When tetragonal AgGaSe2 in P-4m2 is calculated with LAK, the relative energy vs. the I-42d polymorph is 35.91 meV per atom.